{"formula": "oxygen interstitial (O_i) in the vicinity of the SiO2–4H-SiC(11-20) interface", "case": "depth of 0.0 Å in amorphous SiO2 from interface 1, 3 Si neighbor(s) in charge state +2, 2 Si neighbor(s) in charge state -2", "xc": "HSE06", "remark": "one site in one model; one charge is only metastable; the defect moves or rebonds away from this site; this method missed its lab check", "Et − Ev (0/-1), 4H-SiC [eV]": 3.53, "EC − ε(0/-1) of 4H-SiC [eV]": -0.40, "(0/-1) charge transition level above the a-SiO2 VBM [eV]": 5.94, "Ec − E(0/-1), amorphous SiO2 [eV]": 1.53}